Within HSE06, O_C in diamond (carbon) (charge-neutral, N↑ − N↓ = 2) (remark: from a small supercell, whose images affect the defect strongly) is found to have a minimum principal value of the onsite force-constant tensor Φii of the oxygen atom of 16.7 eV/Å², an on-site force constant of O along the intermediate principal axis of 33.9 eV/Å² and a maximum principal value of the onsite force-constant tensor Φii of the oxygen atom of 45.1 eV/Å².
Within LAK + Boltzmann transport with a constant mean free path, orthorhombic dimolybdenum carbide (relaxed using the r2SCAN functional, a the shortest axis and b the longest) (remark: the same calculation in r2SCAN missed its lab check) is found to have a weak-field ordinary Hall coefficient at 295 K with the magnetic field along the a axis of -3.31 ×10⁻¹⁰ m³/C, an ordinary Hall coefficient R0 at 295 K in a weak field parallel to b (negative for electron-like carriers) of 1.39 ×10⁻¹⁰ m³/C, an ordinary Hall coefficient R0 in the low-field limit (T = 295 K, H ∥ c, negative for electrons) of -1.00 ×10⁻¹⁰ m³/C and an ordinary RH at 295 K (low-field limit, directional average, negative if electron-like) of -0.976 ×10⁻¹⁰ m³/C.
the gas-phase dissociation ZnMe2(NHMe2) → ZnMe(NHMe2) + CH3 was studied in PBE0-D3(BJ)//ωB97X-D3(BJ) (remark: not checked against measurements), where its bond dissociation energy (BDE) at 0 K equals 3.06 eV.
Within r²SCAN ΔSCF on r²SCAN+rVV10 geometries, a C atom (in C10H9Ru; bonded to 2 C and Ru, and to Ir of the surface) of the adsorbed product of the step RuCp2 → C10H9Ru* + H* (RuCp2 dissociates at a C-H bond of a ring) on Ir(111) with a quarter monolayer of O adsorbed at fcc hollows in a (2×2) pattern (θ = 0.98 nm⁻²) (remark: its lab check passed, but had no case like this; the product may have lower forms) is found to have a BE(C 1s) relative to the Fermi edge with single-line experimental calibration of 283.58 eV.
Within scalar-relativistic r²SCAN, an isolated pair of neutral Se and Ta atoms (lowest electronic state found, classical scattering by the repulsive part of the potential, Ta striking Se at rest, by laboratory energy) (remark: not checked against measurements) is found to have a nuclear stopping power per unit atomic number density at 329 eV of 665 eV Å², a nuclear stopping power per unit atomic number density at 987 eV of 1270 eV Å², a nuclear stopping power per unit atomic number density at 3291 eV of 2380 eV Å² and a nuclear stopping power per unit atomic number density at 9874 eV of 4010 eV Å².
one H substituting for O in amorphous In2O3 (defect charge -1, In–H bond of 1.76 Å, H to nearest O 2.52 Å) was studied in r2SCAN (remark: a learned potential made the glass; this method's wavenumbers just missed their lab check), where its highest-frequency H vibrational mode (harmonic) equals 1639 cm-1 and its Bader charge of the hydrogen atom equals -0.40 e.
Within one-shot HSE06 on r²SCAN+rVV10 orbitals and geometries, an unsupported (101) nanosheet comprising 6 cationic layers of t-HfO2 (P42/nmc) (orientation given for a 3.6 × 3.6 × 5.2 Å bulk cell, 1×2 slab cell, adsorbate-free) (remark: not checked against measurements) is found to have an energy of the uncleaved crystal above the bulk monoclinic phase (space group P21/c) of 155.5 meV per cation.
Within HSE06, (O2)_i in a-InGaZnO4 (cavity-adjacent position occupied in the 0 charge state by spin-triplet O2, both O atoms uncoordinated by metal, εF at the CBM, chemical potential taken from O2 gas) (remark: a learned potential made the glass; not checked against measurements, and a related check on crystals missed; without dispersion; one site in one model; includes a lasting rearrangement of the glass) is found to have a formation energy in charge state 0 of 1.22 eV.
Within PBEsol, TaN (Fm-3m) (in tension along [111], other stresses relaxed) (remark: in r2SCAN the structure is unstable, or nearly so, even before it's strained) is found to have a true stress at 1% tensile strain of 1.56 GPa, a true stress at 2.5% tensile strain of 3.95 GPa, a true stress at 5% tensile strain of 8.25 GPa, a true stress at 7.5% tensile strain of 12.2 GPa, a true stress at 10% tensile strain of 14.9 GPa and a true stress at 12.5% tensile strain of 17.1 GPa.
CH3NH* → CH3* + NH* on Al-terminated RuAl(100) was studied in harmonic transition-state theory on rev-vdW-DF2 (remark: this method missed its lab check on barriers), where its base-10 logarithm of the forward reaction rate constant in s⁻¹ at 200 °C equals -8.6, its base-10 logarithm of the forward reaction rate constant in s⁻¹ at 300 °C equals -4.6, its base-10 logarithm of the forward reaction rate constant in s⁻¹ at 400 °C equals -1.8 and its log10 of the reverse reaction rate per site in s⁻¹ at unit coverages and 300 °C equals -6.5.
the reaction C6H6* → cyclo[CCHCHCHCHCH]* + H* on Si-terminated C49-TiSi2(021) (axes a < c < b) was studied in RPBE//rev-vdW-DF2 (remark: the reactant is unbound in this method, so this means little), where its activation energy (Ea) relative to the adsorbed reactant state equals 1.47 eV.
Within r²SCAN + Boltzmann transport with a constant mean free path, SrPd2Bi2 (#129) (DFT-r2SCAN optimised crystal structure) (remark: not checked against measurements; without dispersion, so weakly bound layers or chains may lie too far apart) is found to have a transverse orbital magnetoresistance Δρ/ρ at Bλ = 100 T nm (averaged over three axes) of 3.4 %, a transverse orbital magnetoresistance Δρ/ρ at Bλ = 1000 T nm (averaged over three axes) of 75 %, a longitudinal orbital MR ratio [ρ(B) − ρ(0)]/ρ(0) at Bℓ = 100 T nm, three-axis mean of 1.3 % and a longitudinal orbital MR ratio [ρ(B) − ρ(0)]/ρ(0) at Bℓ = 1000 T nm, three-axis mean of 16 %.
Within one-shot HSE06 on r²SCAN+rVV10 orbitals and geometries, a free-standing fluorite-type CeO2 (Fm-3m) nanosheet with (100) faces and 6 cation layers (29 Å² surface cell, 3 H2O added to each of the top and bottom faces) (remark: not checked against measurements; some molecules are loosely bound and turn easily; sensitive to the arrangement of H) is found to have an IE shift vs. bare film (from bulk Ev, avg. of both faces) of -0.71 eV.
Within HSE06-D3//r²SCAN+rVV10, HNMe2 adsorbed on fluorinated α-Al2O3(0001), with 15.3 bridging F per nm² (non-dissociative adsorption, θ = 0.73 nm⁻²) (remark: not checked against measurements) is found to have an electronic adsorption energy ΔE_ads, exothermic negative of -0.30 eV.
Within PBEsol, Al0.83Sc0.17N:Ga (16.7 cat%), layered hexagonal structure with the layers fixed flat (zero stress, one Al32Sc8Ga8N48 special quasirandom structure (SQS)) is found to have a lattice parameter a of 3.372 Å and a c-axis lattice constant of 4.283 Å.
Within r²SCAN+rVV10 with PBEsol's Born charges and ε∞, a periodic (110) heterostructure of rutile-structured TiO2 and SiO2 (2 and 2 cation planes in turn, stress-free, space group Pmma, the ideal rutile cell's axes a ≤ b, single domain at 0 K and fixed strain) (remark: this method missed its lab check; functionals disagree on whether it's polar; undoped rutile TiO2 comes out much too soft) is found to have a lowest principal static k-value of 23.4, a middle eigenvalue of the static dielectric tensor of 47.4 and a static dielectric constant εs (largest principal component) of 404.
A Ga atom (neighbours O at 1.81, 1.83, 1.83 and 1.89 Å; nearest metal Zn at 2.81 Å; 6.13 Å from the defect) at an O vacancy holding one H (charge 0; as H on metal; the missing O was bonded to 1 Ga and 2 Zn; nearest metals Zn at 1.5 Å, Zn at 2.1 Å, Ga at 2.7 Å, Ga at 3.0 Å and Ga at 3.4 Å) in amorphous Ga-Zn-O with Ga:Zn = 1:1 was studied in LAK on r²SCAN geometries (remark: a learned potential made the glass; this form is never the stable one in HSE06), where its s-projected atomic spin population (PAW sphere) equals 0.004 electrons, its p-projected spin density integrated over the atomic PAW sphere equals 0.004 electrons and its nd↑ − nd↓ in the atom's PAW sphere equals 0.001 electrons.
Within r²SCAN+rVV10//rev-vdW-DF2, CHC adsorbed on Ni/Si-terminated NiSi(111) precovered with 10.4 Si per nm² (1.16 nm² cell) (remark: the same calculation in rev-vdW-DF2 missed its lab check on clean surfaces) is found to have a formation energy w.r.t. CH4(g) + H2(g) of 2.95 eV and a change in adsorption energy relative to the clean surface (positive = weaker binding) of -0.27 eV.
The reaction O-H* + HfI4 → O-HfI3* + HI at a full inhibitor layer of trimethoxy(propyl)silane (bound by Si(nPr)(OMe)3 + H* → SiC5H13O2* + CH4O; 2.8 per nm²), less one molecule per cell, on non-crystalline SiO2 with 4.1 surface OH groups per square nanometer (1.45 nm² surface unit cell, gas-phase pressure of 10 Pa) was studied in transition-state theory on r²SCAN+rVV10 (remark: not checked against measurements; one patch of a glass that a learned potential made; the slab has a lower form; with estimated vibrations), where its Arrhenius parameter Ea for the rate constant from the adsorbed state at 250 °C equals 0.67 eV, its base-10 logarithm of the Arrhenius A factor for reaction from the adsorbed precursor state in s⁻¹ at 250 °C equals 13.1, its base-10 logarithm of the unimolecular rate constant from the adsorbed state in s⁻¹ at 250 °C equals 6.6, its log10 of the back-reaction rate constant in s⁻¹ at 250 °C equals 9.0 and its log10 of the reaction probability per surface collision at 250 °C equals 0.0.
gaseous Rh(CO)3 (name: tricarbonylrhodium) was studied in ωB97M-V//ωB97X-D3(BJ), where its RMS radius of the vertically ionized orbital equals 1.8 Å.
An In atom (bonded to 6 O; 3.96 Å from the defect) at interstitial H (charge -1; as a hydroxyl; nearest metals Zn at 2.3 Å, Zn at 2.3 Å, In at 2.5 Å, Zn at 2.6 Å and Zn at 2.6 Å) in amorphous In-Zn oxide (In:Zn = 1:5) was studied in r2SCAN (remark: such values missed their lab check, which had only other elements; a learned potential made the glass; it may ionize in a larger cell; metals trap two of the electrons, and in HSE06 such forms are almost never as stable as charge +1; includes a lasting rearrangement of the glass), where its C_Q(¹¹⁵In) equals 203 MHz and its asymmetry ηQ of the quadrupole coupling tensor equals 0.77.
Within DD-PBE0 on HSE06 geometries, In on Si's site next to In on Si's site in diamond cubic Si (Fd-3m) (charge -1, spin 1/2, about D3d symmetry, nucleus: Si with 4 Si at 2.33 to 2.36 Å, 3.92 Å from the atom with the most spin, mean of 12 alike) is found to have a Voronoi atomic spin population ρ of 0.001 electrons.
I_Ge in ordered Ge0.25Si0.75 (#115) (ordered alloy) was studied in DD-RSH-CAM (remark: this method missed its lab check), where its (+/0) charge transition level above the VBM equals 0.80 eV and its (+/0) charge transition level below the CBM equals 0.09 eV.
Within ωB97M-V//ωB97X-D3(BJ), gaseous Sn(iPr)(NMe2) (name: (dimethylamido)(isopropyl)tin) (remark: not checked against measurements) is found to have a vertical ionisation energy (VIE) of 7.64 eV, an adiabatic ionisation potential (AIP) of 7.24 eV, a vertical first electron affinity of 0.31 eV, an electron affinity E(optimized neutral) − E(optimized anion) of 0.57 eV and an anion vertical electron detachment energy (VEDE) of 0.83 eV.